Calculated properties

r²SCAN+rVV10 gives Ba<sub>2</sub>GaTeS<sub>5</sub> [No. 36] a plasma energy of 2.00 eV, a r.m.s. Fermi speed of 8.72 ×10⁵ m/s, a ρ<sub>0</sub> × λ of 107 ×10⁻¹⁶ Ω m², a minimum plasma frequency of 0.01 eV, a largest principal value of ω<sub>p</sub> of 3.46 eV and a resistivity × MFP along the best axis of 35.7 ×10⁻¹⁶ Ω m². DFT-r2SCAN predicts that Ni2RhB [Cmcm] has a plasma energy of 3.65 eV, a r.m.s. Fermi speed of 2.50 ×10⁵ m/s, a ρ<sub>0</sub> × λ of 10.5 ×10⁻¹⁶ Ω m², a minimum plasma frequency of 3.51 eV, a largest principal value of ω<sub>p</sub> of 3.79 eV and a resistivity × MFP along the best axis of 9.86 ×10⁻¹⁶ Ω m². DFT-r2SCAN predicts that LaRh2Ge2 [I4/mmm] has a plasma energy of 4.00 eV, a r.m.s. Fermi speed of 5.01 ×10⁵ m/s, a ρ<sub>0</sub> × λ of 16.7 ×10⁻¹⁶ Ω m², a minimum plasma frequency of 3.21 eV, a largest principal value of ω<sub>p</sub> of 5.23 eV and a resistivity × MFP along the best axis of 10.7 ×10⁻¹⁶ Ω m². DFT-r2SCAN gives MnCo [No. 221] a plasma energy of 5.40 eV, a r.m.s. Fermi speed of 4.15 ×10⁵ m/s, a ρ<sub>0</sub> × λ of 7.59 ×10⁻¹⁶ Ω m² and a spin polarization of the current of 84 %. DFT-r2SCAN gives NiPt [No. 26] a plasma energy of 4.27 eV, a r.m.s. Fermi speed of 3.01 ×10⁵ m/s, a ρ<sub>0</sub> × λ of 10.5 ×10⁻¹⁶ Ω m², a minimum plasma frequency of 3.98 eV, a largest principal value of ω<sub>p</sub> of 4.70 eV and a resistivity × MFP along the best axis of 8.91 ×10⁻¹⁶ Ω m². DFT-r2SCAN gives Mn4GeAs3 [Pmm2] a plasma energy of 4.63 eV, a r.m.s. Fermi speed of 5.92 ×10⁵ m/s, a ρ<sub>0</sub> × λ of 14.6 ×10⁻¹⁶ Ω m², a minimum plasma frequency of 4.44 eV, a largest principal value of ω<sub>p</sub> of 4.74 eV and a resistivity × MFP along the best axis of 13.4 ×10⁻¹⁶ Ω m². DFT-r2SCAN predicts that BaAg<sub>6</sub>P<sub>2</sub> [No. 123] has a plasma energy of 4.03 eV, a r.m.s. Fermi speed of 7.35 ×10⁵ m/s, a ρ<sub>0</sub> × λ of 24.3 ×10⁻¹⁶ Ω m², a minimum plasma frequency of 3.68 eV, a largest principal value of ω<sub>p</sub> of 4.65 eV and a resistivity × MFP along the best axis of 20.5 ×10⁻¹⁶ Ω m². DFT-r2SCAN gives Rb<sub>9</sub>Au<sub>3</sub>O<sub>2</sub> [No. 164] a plasma energy of 1.85 eV, a r.m.s. Fermi speed of 3.74 ×10⁵ m/s, a ρ<sub>0</sub> × λ of 55.7 ×10⁻¹⁶ Ω m², a minimum plasma frequency of 1.56 eV, a largest principal value of ω<sub>p</sub> of 1.97 eV and a resistivity × MFP along the best axis of 50.3 ×10⁻¹⁶ Ω m². r²SCAN+rVV10 predicts that Mg<sub>6</sub>Sb<sub>5</sub> [No. 167] has a plasma energy of 1.87 eV, a r.m.s. Fermi speed of 2.49 ×10⁵ m/s, a ρ<sub>0</sub> × λ of 37.1 ×10⁻¹⁶ Ω m², a minimum plasma frequency of 1.77 eV, a largest principal value of ω<sub>p</sub> of 1.91 eV and a resistivity × MFP along the best axis of 35.7 ×10⁻¹⁶ Ω m². DFT-r2SCAN gives Ca<sub>2</sub>Pt<sub>4</sub>Ga<sub>3</sub>Al [No. 115] a plasma energy of 4.14 eV, a r.m.s. Fermi speed of 5.38 ×10⁵ m/s, a ρ<sub>0</sub> × λ of 16.2 ×10⁻¹⁶ Ω m², a minimum plasma frequency of 3.29 eV, a largest principal value of ω<sub>p</sub> of 4.50 eV and a resistivity × MFP along the best axis of 13.6 ×10⁻¹⁶ Ω m². DFT-r2SCAN gives CaMgCu<sub>2</sub>Ge<sub>2</sub> [No. 164] a plasma energy of 4.78 eV, a r.m.s. Fermi speed of 6.88 ×10⁵ m/s, a ρ<sub>0</sub> × λ of 15.4 ×10⁻¹⁶ Ω m², a minimum plasma frequency of 4.40 eV, a largest principal value of ω<sub>p</sub> of 4.96 eV and a resistivity × MFP along the best axis of 14.7 ×10⁻¹⁶ Ω m². DFT-r2SCAN gives CaMgZn [P21/c] a plasma energy of 3.91 eV, a r.m.s. Fermi speed of 5.03 ×10⁵ m/s, a ρ<sub>0</sub> × λ of 17.5 ×10⁻¹⁶ Ω m², a minimum plasma frequency of 3.19 eV, a largest principal value of ω<sub>p</sub> of 4.71 eV and a resistivity × MFP along the best axis of 12.9 ×10⁻¹⁶ Ω m². DFT-r2SCAN gives Ta<sub>2</sub>Fe<sub>3</sub>Pt [No. 194] a plasma energy of 2.12 eV, a r.m.s. Fermi speed of 1.58 ×10⁵ m/s, a ρ<sub>0</sub> × λ of 18.8 ×10⁻¹⁶ Ω m², a minimum plasma frequency of 1.91 eV, a largest principal value of ω<sub>p</sub> of 2.22 eV and a resistivity × MFP along the best axis of 17.2 ×10⁻¹⁶ Ω m². DFT-r2SCAN predicts that Ca<sub>3</sub>Pd<sub>4</sub>As<sub>4</sub> [No. 47] has a plasma energy of 3.20 eV, a r.m.s. Fermi speed of 4.88 ×10⁵ m/s, a ρ<sub>0</sub> × λ of 24.7 ×10⁻¹⁶ Ω m², a minimum plasma frequency of 2.66 eV, a largest principal value of ω<sub>p</sub> of 3.82 eV and a resistivity × MFP along the best axis of 17.7 ×10⁻¹⁶ Ω m². DFT-r2SCAN gives Mg<sub>3</sub>Cu<sub>4</sub>Ga<sub>4</sub> [No. 71] a plasma energy of 6.01 eV, a r.m.s. Fermi speed of 8.71 ×10⁵ m/s, a ρ<sub>0</sub> × λ of 12.7 ×10⁻¹⁶ Ω m², a minimum plasma frequency of 5.02 eV, a largest principal value of ω<sub>p</sub> of 6.71 eV and a resistivity × MFP along the best axis of 11.1 ×10⁻¹⁶ Ω m². DFT-r2SCAN predicts that RbCoNp<sub>2</sub>S<sub>4</sub> [No. 63] has a plasma energy of 1.15 eV, a r.m.s. Fermi speed of 2.48 ×10⁵ m/s, a ρ<sub>0</sub> × λ of 101 ×10⁻¹⁶ Ω m², a minimum plasma frequency of 0.36 eV, a largest principal value of ω<sub>p</sub> of 1.83 eV and a resistivity × MFP along the best axis of 40.4 ×10⁻¹⁶ Ω m². DFT-r2SCAN gives CoAl<sub>5</sub> [No. 140] a plasma energy of 2.64 eV, a r.m.s. Fermi speed of 4.10 ×10⁵ m/s, a ρ<sub>0</sub> × λ of 30.1 ×10⁻¹⁶ Ω m², a minimum plasma frequency of 2.14 eV, a largest principal value of ω<sub>p</sub> of 2.86 eV and a resistivity × MFP along the best axis of 25.8 ×10⁻¹⁶ Ω m². DFT-r2SCAN gives Sr2RhPdN [P4/mmm] a plasma energy of 4.08 eV, a r.m.s. Fermi speed of 6.16 ×10⁵ m/s, a ρ<sub>0</sub> × λ of 19.6 ×10⁻¹⁶ Ω m², a minimum plasma frequency of 1.45 eV, a largest principal value of ω<sub>p</sub> of 6.77 eV and a resistivity × MFP along the best axis of 7.48 ×10⁻¹⁶ Ω m². DFT-r2SCAN gives BaAg2GaS4 [I222] a plasma energy of 1.95 eV, a r.m.s. Fermi speed of 2.69 ×10⁵ m/s, a ρ<sub>0</sub> × λ of 40.3 ×10⁻¹⁶ Ω m², a minimum plasma frequency of 1.74 eV, a largest principal value of ω<sub>p</sub> of 2.14 eV and a resistivity × MFP along the best axis of 33.5 ×10⁻¹⁶ Ω m². DFT-r2SCAN predicts that La<sub>5</sub>Ga [No. 12] has a plasma energy of 3.09 eV, a r.m.s. Fermi speed of 3.46 ×10⁵ m/s, a ρ<sub>0</sub> × λ of 19.1 ×10⁻¹⁶ Ω m², a minimum plasma frequency of 2.66 eV, a largest principal value of ω<sub>p</sub> of 3.58 eV and a resistivity × MFP along the best axis of 14.9 ×10⁻¹⁶ Ω m². DFT-r2SCAN predicts that Sc<sub>6</sub>GaSb<sub>2</sub> [No. 189] has a plasma energy of 1.66 eV, a r.m.s. Fermi speed of 1.98 ×10⁵ m/s, a ρ<sub>0</sub> × λ of 40.1 ×10⁻¹⁶ Ω m², a minimum plasma frequency of 1.27 eV, a largest principal value of ω<sub>p</sub> of 2.25 eV and a resistivity × MFP along the best axis of 23.6 ×10⁻¹⁶ Ω m². DFT-r2SCAN gives ordered Ta<sub>1.5</sub>Nb<sub>0.5</sub>Os [No. 65] a plasma energy of 4.22 eV, a r.m.s. Fermi speed of 6.23 ×10⁵ m/s, a ρ<sub>0</sub> × λ of 18.4 ×10⁻¹⁶ Ω m², a minimum plasma frequency of 3.86 eV, a largest principal value of ω<sub>p</sub> of 4.43 eV and a resistivity × MFP along the best axis of 16.3 ×10⁻¹⁶ Ω m². r²SCAN+rVV10 gives AgSb<sub>2</sub> [No. 164] a plasma energy of 7.41 eV, a r.m.s. Fermi speed of 12.2 ×10⁵ m/s, a ρ<sub>0</sub> × λ of 11.4 ×10⁻¹⁶ Ω m², a minimum plasma frequency of 6.99 eV, a largest principal value of ω<sub>p</sub> of 7.61 eV and a resistivity × MFP along the best axis of 10.8 ×10⁻¹⁶ Ω m². DFT-r2SCAN gives Mn<sub>5</sub>As [No. 12] a plasma energy of 2.17 eV, a r.m.s. Fermi speed of 2.12 ×10⁵ m/s, a ρ<sub>0</sub> × λ of 24.3 ×10⁻¹⁶ Ω m², a minimum plasma frequency of 1.79 eV, a largest principal value of ω<sub>p</sub> of 2.61 eV and a resistivity × MFP along the best axis of 17.9 ×10⁻¹⁶ Ω m². DFT-r2SCAN predicts that Zr2AgZn [P4mm] has a plasma energy of 3.81 eV, a r.m.s. Fermi speed of 4.81 ×10⁵ m/s, a ρ<sub>0</sub> × λ of 18.5 ×10⁻¹⁶ Ω m², a minimum plasma frequency of 3.76 eV, a largest principal value of ω<sub>p</sub> of 3.90 eV and a resistivity × MFP along the best axis of 17.9 ×10⁻¹⁶ Ω m². DFT-r2SCAN gives Pd<sub>6</sub>Cu<sub>2</sub>Ge [No. 12] a plasma energy of 4.18 eV, a r.m.s. Fermi speed of 4.93 ×10⁵ m/s, a ρ<sub>0</sub> × λ of 15.4 ×10⁻¹⁶ Ω m², a minimum plasma frequency of 3.63 eV, a largest principal value of ω<sub>p</sub> of 4.89 eV and a resistivity × MFP along the best axis of 11.9 ×10⁻¹⁶ Ω m². DFT-r2SCAN predicts that LaZr<sub>2</sub>Si<sub>4</sub> [No. 71] has a plasma energy of 3.68 eV, a r.m.s. Fermi speed of 5.07 ×10⁵ m/s, a ρ<sub>0</sub> × λ of 19.8 ×10⁻¹⁶ Ω m², a minimum plasma frequency of 3.31 eV, a largest principal value of ω<sub>p</sub> of 4.20 eV and a resistivity × MFP along the best axis of 15.9 ×10⁻¹⁶ Ω m². DFT-r2SCAN predicts that Ba<sub>3</sub>Pd<sub>4</sub>In<sub>7</sub> [No. 12] has a plasma energy of 3.14 eV, a r.m.s. Fermi speed of 4.67 ×10⁵ m/s, a ρ<sub>0</sub> × λ of 25.5 ×10⁻¹⁶ Ω m², a minimum plasma frequency of 2.34 eV, a largest principal value of ω<sub>p</sub> of 4.08 eV and a resistivity × MFP along the best axis of 15.5 ×10⁻¹⁶ Ω m². DFT-r2SCAN predicts that Ba<sub>3</sub>Ag<sub>4</sub>Au<sub>4</sub> [No. 71] has a plasma energy of 3.52 eV, a r.m.s. Fermi speed of 6.49 ×10⁵ m/s, a ρ<sub>0</sub> × λ of 27.3 ×10⁻¹⁶ Ω m², a minimum plasma frequency of 2.70 eV, a largest principal value of ω<sub>p</sub> of 3.96 eV and a resistivity × MFP along the best axis of 21.8 ×10⁻¹⁶ Ω m². DFT-r2SCAN gives Y6Ag5In [Cmmm] a plasma energy of 3.27 eV, a r.m.s. Fermi speed of 4.11 ×10⁵ m/s, a ρ<sub>0</sub> × λ of 20.3 ×10⁻¹⁶ Ω m², a minimum plasma frequency of 3.00 eV, a largest principal value of ω<sub>p</sub> of 3.41 eV and a resistivity × MFP along the best axis of 19.1 ×10⁻¹⁶ Ω m². DFT-r2SCAN gives Mg<sub>2</sub>Pd<sub>4</sub>AuSb [No. 166] a plasma energy of 5.36 eV, a r.m.s. Fermi speed of 7.16 ×10⁵ m/s, a ρ<sub>0</sub> × λ of 12.7 ×10⁻¹⁶ Ω m², a minimum plasma frequency of 4.38 eV, a largest principal value of ω<sub>p</sub> of 5.79 eV and a resistivity × MFP along the best axis of 11.2 ×10⁻¹⁶ Ω m². DFT-r2SCAN gives CaAgZnAl [No. 216] a plasma energy of 5.84 eV, a r.m.s. Fermi speed of 8.88 ×10⁵ m/s and a ρ<sub>0</sub> × λ of 13.5 ×10⁻¹⁶ Ω m².